Calculated properties

formation of 2 H* from surface-bound H2 on the (110) facet of Mo with (CH3)3CN already adsorbed at an areal density of 2.9 nm⁻², lateral cell area: 1.75 nm² / rev-vdW-DF2 (remark: not checked against measurements; an adsorbed state may be short-lived; it may split as it lands) / reaction energy at infinite separation of the adsorbed species -1.16 eV
RuCl2(CO)3* + Si* → RuCl(CO)3* + SiCl* on Ru(0001) / RPBE//rev-vdW-DF2 (remark: this method puts whole depositions too far uphill) / reaction energy at infinite separation of the adsorbed species -0.70 eV